Simulation summary

monoclinic HfO2 (P2_1/c), Mg_Hf-W_Hf complex, charge -1, spin 1/2, about C1 symmetry, nucleus: O with 1 W at 1.93 Å and 2 Hf at 2.13 to 2.17 Å, 1.93 Å from the atom with the most spin | r2SCAN on HSE06 geometries | e²qQ/h for ¹⁷O -2.41 MHz | Voronoi atomic spin population ρ 0.034 electrons